When an intermediate of the gas-phase ligand exchange Rh(CH2CHCH2)(CO)2 + AlCl3 → RhCl(CO)2 + Al(CH2CHCH2)Cl2 (singlet, with both the old and the new bonds) is calculated with r2SCAN-D4//ωB97X-D3(BJ) (remark: not checked against measurements), the enthalpy at 298 K with respect to the infinitely separated reactants is -62.0 kJ/mol.
We ran PBE0-D3(BJ)//ωB97X-D3(BJ) on the MoCl3I···SiH2ClI product complex formed by gas-phase ligand exchange between MoCl4 and SiH2I2 (total spin 1) (remark: not checked against measurements) and found that its enthalpy at 298 K with respect to the infinitely separated reactants is -31.9 kJ/mol.
When the encounter complex for gas-phase conversion of RhCl(PF3)2 and BH3 into RhH(PF3)2 and BH2Cl by ligand exchange (singlet state) is calculated with PBE0-D3(BJ)//ωB97X-D3(BJ) (remark: not checked against measurements), the enthalpy at 298 K with respect to the infinitely separated reactants is -108.7 kJ/mol.
When the reactant complex of the gas-phase reaction Hf(CH3O)3Cp + SiF(OH)(OSiH3)2 → Hf(OSiF(OSiH3)2)(CH3O)3 + CpH (singlet; second reactant: a molecular model of a silanol beside a fluoride; surface modeled: silica) is calculated with ωB97M-V//ωB97X-D3(BJ) (remark: not checked against measurements), the enthalpy at 298 K with respect to the infinitely separated reactants is -69.9 kJ/mol.
We ran PBE0-D3(BJ)//ωB97X-D3(BJ) on the TaBr5···SiCl2 reactant complex on the gas-phase insertion pathway to Ta(SiBrCl2)Br4 (singlet state) (remark: not checked against measurements) and found that its enthalpy at 298 K with respect to the infinitely separated reactants is -79.7 kJ/mol.
We ran r2SCAN-D4//ωB97X-D3(BJ) on the reactant complex of the gas-phase ligand exchange Al(CH3CH(CH3)O)(CH3)2 + SiH3N(CH3)2 → Al(N(CH3)2)(CH3)2 + SiH3OCH(CH3)2 (singlet state) (remark: not checked against measurements) and found that its enthalpy at 298 K with respect to the infinitely separated reactants is -108.0 kJ/mol.
We ran PBE0-D3(BJ)//ωB97X-D3(BJ) on an intermediate of the gas-phase ligand exchange NiCp2 + AlCl3 → NiCpCl + AlCpCl2 (multiplicity = 3, bonds present: both old and new) (remark: not checked against measurements) and found that its enthalpy at 298 K with respect to the infinitely separated reactants is -68.6 kJ/mol.
We ran PW6B95-D3(BJ)//ωB97X-D3(BJ) on the pre-reactive complex for MoCl5 + SiF(OH)(OSiH3)2 → Mo(OSiF(OSiH3)2)Cl4 + HCl (gas phase) (doublet; second reactant: a molecular model of a silanol beside a fluoride; surface modeled: silica) (remark: not checked against measurements) and found that its enthalpy at 298 K with respect to the infinitely separated reactants is -72.2 kJ/mol.
We ran PBE0-D3(BJ)//ωB97X-D3(BJ) on the reactant complex of the gas-phase reaction Al(CH3CH(CH3)O)(CH3)2 + SiH3OH → Al(OSiH3)(CH3)2 + CH3CH(CH3)OH (singlet; second reactant: a molecular model of a lone silanol, in its smallest model; surface modeled: silica) (remark: not checked against measurements) and found that its enthalpy at 298 K with respect to the infinitely separated reactants is -72.3 kJ/mol.
When the reactant complex (RC) of the protolysis RhCl3(g) + CH3OH(g) → Rh(CH3O)Cl2(g) + HCl(g) (singlet state) is calculated with PBE0-D3(BJ)//ωB97X-D3(BJ) (remark: not checked against measurements; a ground state's spin is unsure), the enthalpy at 298 K with respect to the infinitely separated reactants is -99.5 kJ/mol.
We ran ωB97M-V//ωB97X-D3(BJ) on an intermediate minimum on the potential energy surface for the gas-phase ligand exchange Al(CH3)3 + BH3 → AlH(CH3)2 + BH2CH3 (singlet state, old and new bonds both present) (remark: not checked against measurements) and found that its enthalpy at 298 K with respect to the infinitely separated reactants is -132.9 kJ/mol.
When an oxidative-addition intermediate for PtCl2(CO)(g) + SiH4(g) → PtH(SiH3)Cl2(CO)(g) (singlet state, old and new bonds both present) is calculated with PBE0-D3(BJ)//ωB97X-D3(BJ) (remark: not checked against measurements), the enthalpy at 298 K with respect to the infinitely separated reactants is -93.6 kJ/mol.
We ran PBE0-D3(BJ)//ωB97X-D3(BJ) on the reactant complex (RC) of the protolysis NbBr5(g) + HCOOH(g) → Nb(HCOO)Br4(g) + HBr(g) (singlet state) (remark: not checked against measurements) and found that its enthalpy at 298 K with respect to the infinitely separated reactants is -68.8 kJ/mol.
We ran PW6B95-D3(BJ)//ωB97X-D3(BJ) on the pre-reactive complex for Al(CH3)3 + Si(NH2)(OSiH3)3 → Al(NHSi(OSiH3)3)(CH3)2 + CH4 (gas phase) (singlet; second reactant: a molecular model of an amino group on oxide; surface modeled: silicon oxynitride) (remark: not checked against measurements) and found that its enthalpy at 298 K with respect to the infinitely separated reactants is -93.7 kJ/mol.
When the reactant complex of the gas-phase oxidative addition CuCp + Si2H6 → Cu(SiH3)2Cp (singlet state) is calculated with PBE0-D3(BJ)//ωB97X-D3(BJ) (remark: not checked against measurements), the enthalpy at 298 K with respect to the infinitely separated reactants is -123.4 kJ/mol.
When the entrance-channel complex of the gas-phase WOCl4 + NH3 → W(NH2)(OH)Cl4 addition (singlet state) is calculated with r2SCAN-D4//ωB97X-D3(BJ) (remark: not checked against measurements), the enthalpy at 298 K with respect to the infinitely separated reactants is -66.8 kJ/mol.
We ran PW6B95-D3(BJ)//ωB97X-D3(BJ) on the reactant complex of the gas-phase ligand exchange WH2Cp2 + AlCl3 → WHCp2Cl + AlHCl2 (singlet) (remark: not checked against measurements) and found that its enthalpy at 298 K with respect to the infinitely separated reactants is -161.5 kJ/mol.
When the product complex of the gas-phase ligand exchange HfF4 + Al(CH3)2Cl → HfClF3 + Al(CH3)2F (singlet) is calculated with r2SCAN-D4//ωB97X-D3(BJ) (remark: not checked against measurements), the enthalpy at 298 K with respect to the infinitely separated reactants is -149.2 kJ/mol.
When the prereaction complex for gas-phase formation of RuH(NH2)Cl4 from RuCl4 and NH3 by oxidative addition (OA) (singlet state) is calculated with PW6B95-D3(BJ)//ωB97X-D3(BJ) (remark: not checked against measurements; a ground state's spin is unsure), the enthalpy at 298 K with respect to the infinitely separated reactants is -104.0 kJ/mol.
When an intermediate of the gas-phase ligand exchange Cu(Me-amd) + AlH3 → CuH + AlH2(Me-amd) (singlet, with both the old and the new bonds; Me-amd: N,N'-dimethylacetamidinate) is calculated with PW6B95-D3(BJ)//ωB97X-D3(BJ) (remark: not checked against measurements), the enthalpy at 298 K with respect to the infinitely separated reactants is -284.2 kJ/mol.
We ran PW6B95-D3(BJ)//ωB97X-D3(BJ) on the reactant complex (RC) of the protolysis NbCl5(g) + HCOOH(g) → Nb(HCOO)Cl4(g) + HCl(g) (singlet state) (remark: not checked against measurements) and found that its enthalpy at 298 K with respect to the infinitely separated reactants is -72.0 kJ/mol.
When the product complex of the gas-phase protolysis Rh(cod)Cp + CH3OH → Rh(CH3O)(cod) + CpH (singlet; cod: 1,5-cyclooctadiene) is calculated with ωB97M-V//ωB97X-D3(BJ) (remark: not checked against measurements), the enthalpy at 298 K with respect to the infinitely separated reactants is 86.9 kJ/mol.
When the Ta(CH3)F4···Al(CH3)2F product complex formed by gas-phase ligand exchange between TaF5 and Al(CH3)3 (singlet state) is calculated with PW6B95-D3(BJ)//ωB97X-D3(BJ) (remark: not checked against measurements), the enthalpy at 298 K with respect to the infinitely separated reactants is -143.7 kJ/mol.
When the reactant complex for gas-phase abstraction from BBr3 by SiH3 to give BBr2 and SiH3Br (spin-1/2 state) is calculated with ωB97M-V//ωB97X-D3(BJ) (remark: not checked against measurements), the enthalpy at 298 K with respect to the infinitely separated reactants is -48.3 kJ/mol.
We ran PBE0-D3(BJ)//ωB97X-D3(BJ) on the product complex of the gas-phase abstraction Pt(CH3)2(cod) + OH → Pt(cyclo[CH2CH2CHCHCH2CHCHCH])(CH3)2 + H2O (doublet; cod: 1,5-cyclooctadiene) (remark: not checked against measurements) and found that its enthalpy at 298 K with respect to the infinitely separated reactants is -141.0 kJ/mol.
We ran PBE0-D3(BJ)//ωB97X-D3(BJ) on the product complex of the gas-phase reaction CH3C(O)OH + Si(OCH3)(OSiH3)3 → Si(OH)(OSiH3)3 + CH3OC(CH3)O (singlet; second reactant: a molecular model of a methoxy group; surface modeled: silica) (remark: not checked against measurements) and found that its enthalpy at 298 K with respect to the infinitely separated reactants is -47.6 kJ/mol.
We ran PBE0-D3(BJ)//ωB97X-D3(BJ) on the reactant complex of the gas-phase reaction HfCpCl3 + Si(OCH3)(OSiH3)3 → Hf(OSi(OSiH3)3)CpCl2 + CH3Cl (singlet; second reactant: a molecular model of a methoxy group; surface modeled: silica) (remark: not checked against measurements) and found that its enthalpy at 298 K with respect to the infinitely separated reactants is -58.0 kJ/mol.
When the reactant complex of the gas-phase protolysis Ir(MeCp)(cod) + HI → Ir(cod)I + MeCpH (singlet; MeCpH: 1-methylcyclopentadiene, cod: 1,5-cyclooctadiene) is calculated with PBE0-D3(BJ)//ωB97X-D3(BJ) (remark: not checked against measurements), the enthalpy at 298 K with respect to the infinitely separated reactants is -33.0 kJ/mol.
We ran r2SCAN-D4//ωB97X-D3(BJ) on the reactant complex of the gas-phase reaction Hf(N(CH3)2)4 + cyclo[NHSiH2NHSiH2] → Hf(cyclo[NSiH2NHSiH2])(N(CH3)2)3 + HN(CH3)2 (singlet; second reactant: a molecular model of a silazane ring of two Si; surface modeled: silicon nitride) (remark: not checked against measurements; a structure keeps a stray imaginary mode) and found that its enthalpy at 298 K with respect to the infinitely separated reactants is -72.3 kJ/mol.
We ran r2SCAN-D4//ωB97X-D3(BJ) on the SiBr4···SiH2 reactant complex on the gas-phase insertion pathway to SiH2BrSiBr3 (singlet state) (remark: not checked against measurements) and found that its enthalpy at 298 K with respect to the infinitely separated reactants is -39.5 kJ/mol.
We ran ωB97M-V//ωB97X-D3(BJ) on an intermediate of the gas-phase ligand exchange Al(CH3CH(CH3)O)(CH3)2 + AlCl3 → Al(CH3)2Cl + Al(CH3CH(CH3)O)Cl2 (singlet state, old and new bonds both present) (remark: not checked against measurements) and found that its enthalpy at 298 K with respect to the infinitely separated reactants is -226.8 kJ/mol.
We ran r2SCAN-D4//ωB97X-D3(BJ) on the reactant complex of the gas-phase abstraction Cu(iPr-amd) + CH3 → Cu(CH3CH(CH2)NC(CH3)NCH(CH3)CH3) + CH4 (doublet; iPr-amd: N,N'-diisopropylacetamidinate) (remark: not checked against measurements) and found that its enthalpy at 298 K with respect to the infinitely separated reactants is -188.4 kJ/mol.